Sr3CuSn3 (space group P-1), neutral vacant tin site (next to 3 Cu), 28-atom supercell
functional: HSE06
D(E) averaged from about 0.4 eV below to about 0.4 eV above EF: 0.239 states/eV per atom

Cu2GeTe3 (copper germanium telluride) (space group Fdd2)
functional: PBEsol
D(E) averaged from about 0.4 eV below to about 0.4 eV above EF: 0.274 states/eV per atom

Sc6ZrS8 (space group Fm-3m)
functional: r2SCAN
lattice constant a: 10.38 Å

PbSn2S3 (space group P-1), neutral vacant sulfur site (site 1 of 3), 36 atoms per supercell, pure elements as reference
functional: PET-MAD-S 1.6 (machine-learned potential)
formation energy E_f: 2.37 eV